Computed values

amorphous HfO2 with 6.7×10¹⁴ OH/cm², reaction C8H11O3Si* + H* → C8H12O3Si at a full inhibitor layer of trimethoxy(phenyl)silane (bound by SiPh(OMe)3 + H* → SiC8H11O2* + CH4O; 2.5 per nm²), simulation cell cross-section 1.19 nm² / transition-state theory on rev-vdW-DF2//r2SCAN+rVV10 (remark: r2SCAN+rVV10 missed its lab check on layers' densities and losses; one patch of a glass that a learned potential made; with estimated vibrations) / Arrhenius activation energy of desorption of the gaseous product (250 °C): 1.06 eV / log10 of the rate constant of desorption of the gaseous product in s⁻¹ (250 °C): 10.1